DFT results

With r²SCAN on r²SCAN+rVV10 geometries, we obtain for a surface Cu atom (bonded to 9 Cu, and to O of the adsorbate; 0.1 Å above the adsorbate-free surface's top heavy atom; one of 3 alike) beside intact adsorbed Ti(OiPr)4 on pristine copper (111) substrate (surface coverage 0.67 nm⁻²) a Bader effective charge of copper in the ground state of 0.11 e and a q_Bader(Cu) with the core hole (hole charge included) of 0.60 e.